Simulation summary

In the lab, AlVNbTi (bcc, Im-3m) shows a density of 5.5 g/cm³. Calculations on AlVNbTi [#216] with r²SCAN yield a shear modulus μ of 67.1 GPa, a Young modulus of 172 GPa, a Poisson's ratio σ of 0.28, a ρ of 5.59 g/cm³, a bulk modulus of 131 GPa and an elastic anisotropy (universal index) of 0.87. With r²SCAN, we obtain for Y3PtGa5 [P-62m] a shear modulus μ of 66.4 GPa, a Young modulus of 162 GPa, a Poisson's ratio σ of 0.22, a ρ of 7.58 g/cm³, a bulk modulus of 95.8 GPa and an elastic anisotropy (universal index) of 0.24.